A neutral missing titanium atom in TiMo$_{2}$Si$_{2}$C$_{5}$ (R3m, no. 160) (40-atom cell, chemical potentials of the pure elements) was studied in r2SCAN+SOC, where its formation energy equals 5.2 eV.
Within GAM, Au$_{5}$Cu$_{4}$Ga$_{2}$ (C2/m, no. 12) is found to have a density of states within about 0.4 eV of the Fermi level of 0.274 states/eV per atom.
La$_{2}$Pt$_{6}$Zn (P$\bar{3}$m1, no. 164) was studied in vdW-DF-cx, where its density of states within about 0.4 eV of the Fermi level equals 0.381 states/eV per atom.
Within SevenNet-0 (machine-learned potential), the (001) surface of Ir2Ni8Zn (C2/m) (10.9 Å film) is found to have a surface energy of 2.6 J/m2.